First-principles data

| crystal | space group | method | relative mass loss Δm/m_0 for the first I removal step [%] |
|---|---|---|---|
| Cs7Sn4I3 | P-43m | r2SCAN+rVV10 | 21.3 |
| Ba4SbI5 | Cmmm | r2SCAN+rVV10 | 9.7 |